ordered Sn₀.₁₂₅Ge₀.₆₂₅Si₀.₂₅ (space group R3m) (biaxially strained by -0.75% in the (0001) plane) was studied in DFT (PBE), where its ε⊥ (normal to the (0001) plane) equals 0.306 %.
Mg₂PCl (space group P6̄m2) was studied in DFT (LDA) (remark: doubtful), where its reciprocal of the direction-averaged inverse hole effective mass equals 0.619 m_e.
Sr₄As₂O (space group I4/mmm) (+3% uniaxial deformation along [110]) was studied in PBE+D3(BJ), where its average volume per atom equals 27.4 Å3/atom.
GeSi₂O₆ (space group C2) (+2% uniaxial deformation along [001]) was studied in DFT (PBE), where its calculated bandgap equals 4.53 eV.
MnCo₇ (space group Cmm2) was studied in PET-OMat-S (machine-learned potential), where its bulk modulus K equals 100 GPa.
Pt₂AgZn (space group Pmmm) (+2% (100) biaxial strain, out-of-plane dimension fixed) was studied in PET-MAD-S 1.6 (machine-learned potential), where its elastic strain energy equals 12.68 meV atom⁻¹ and its average in-plane stress (tensile positive) equals 6.236 GPa.
LiNbO3-type ZnSnO3 (space group R3c) (+1% uniaxial strain along [11-20]) was studied in DFT (PBEsol), where its calculated bandgap equals 1.16 eV. As measured, unstrained ZnSnO3 (R3c) has a band gap of 3.4 eV.
CoNi3Ge2Si2 (space group Pmm2) was studied in PET-OMat-S (machine-learned potential) (remark: doubtful; without LO-TO splitting), where its highest Γ-point phonon frequency equals 418 cm^-1.
Within DFT (PBE), In₂GaP₂As (space group Imm2) is found to have a reciprocal of the direction-averaged inverse hole effective mass of 0.121 m_e.
Within mBJ, Mn₂TiMoO₇ (space group Cm) (remark: doubtful) is found to have an electron effective mass of 1.88 m_e.
Within WC, CoCu₂ (space group P3̄m1) is found to have an average volume per atom of 11.1 Å3/atom.
Within DFT (PBE), ordered Sc₀.₅Al₀.₅N (space group R3̄m) is found to have a calculated Eg^dir of 2.587 eV.
α-trilithium nitride (biaxially strained by +0.5% in the (0001) plane) was studied in DFT (PBEsol) (remark: doubtful), where its frequency of the lowest Γ-point optical mode (negative values denote imaginary frequencies) equals -88.13 cm^-1, its average high-frequency dielectric constant equals 5.979 and its long-wavelength index of refraction (isotropic average) equals 2.445. When unstrained Li3N (P6/mmm) is measured, the refractive index is 2.12 (at 589 nm).
Within SevenNet-l3i5 (machine-learned potential), FeBiCl (space group Pmn2₁) is found to have an average volume per atom of 21.7 Å3/atom.
InAl₅ (space group C2/m) (+3% uniaxial deformation along [001]) was studied in DFT (PBE), where its lattice parameter a equals 5.151 Å, its b-axis lattice constant equals 8.838 Å, its lattice parameter c equals 5.151 Å, its volumetric mass density equals 3.770 g/cm³, its average nearest-neighbor distance equals 2.897 Å and its shortest Al–neighbor distance in the first coordination shell equals 2.863 Å.
Li₂MgTa₂O₇ (space group I4/mmm) was studied in SCAN, where its calculated bandgap equals 2.55 eV.